LaPdBi (P63mc)
functional: r2SCAN+rVV10
cell volume per atom: 26 A^3/atom